* TiCoNi4Al8 (P2/m): MACE-MPA-0 (machine-learned potential) (remark: without LO-TO splitting) highest zone-center phonon frequency 380 cm-1